O vacancy with extra H near the As-terminated In0.5Ga0.5As(001)/Al2O3 interface, 2.8 Å into the amorphous Al2O3 from interface 1, the upper (001) face of In0.5Ga0.5As terminated in arsenic, against Al2O3 by HISS (remark: one site in one model; one charge is only metastable; the glass itself may hold the carrier; the same calculation in HSE06 missed its lab check) -> Et − Ev (+1/0), In0.5Ga0.5As 1.44 eV